Q: What does r2SCAN give for hexagonal Fe3GaGe2 [P6/mmm] (remark: doubtful)?
A: The ΔH_f is -0.1 eV/atom.

Q: What does r2SCAN give for trigonal MgTiCl6 [P3]?
A: The m_h* (harmonic average over directions) is 1.853 m₀ and the energy relative to the R-3 ordering is 23.16 meV atom⁻¹.

Task: estimate the SG4 result for trigonal Au3Ag4Cu2Bi3 [P3m1] (remark: doubtful).
Answer: DOS within ~0.4 eV of E_F 0.289 states/eV per atom

Task: estimate the r²SCAN+D3(BJ) result for C8H6Se2 [P21/c] (at 6 GPa).
Answer: maximum distance from C to its first-shell neighbors 1.419 angstrom and ΔV/V_0 -20.45 %